Calculated properties

Q: What does HSE06 give for Pr2Te4O11 in C2/c (remark: 4f levels left out)?
A: The calculated minimum direct band gap is 4.93 eV.